Calculated properties

Crystal	System	Functional	Remark	Electrostatic potential difference at s = 2.57 Å (top vacuum minus bottom vacuum) [V]	Electrostatic potential difference at s = 2.95 Å (top vacuum minus bottom vacuum) [V]	Electrostatic potential difference at s = 3.33 Å (top vacuum minus bottom vacuum) [V]	Electrostatic potential difference at s = 3.59 Å (top vacuum minus bottom vacuum) [V]	Electrostatic potential difference at s = 3.91 Å (top vacuum minus bottom vacuum) [V]	Electrostatic potential difference at s = 4.18 Å (top vacuum minus bottom vacuum) [V]
α-In2Se3-type AlInS3 QL, atomic order S-Al-S-In-S (bottom first)	polar form with its fourfold metal at the bottom, uniform polarization reversal at fixed lattice, starting from fourfold metal below and sixfold above, s = path length over all atoms	r2SCAN+rVV10	not checked against measurements	0.25	0.97	1.38	1.57	1.69	1.77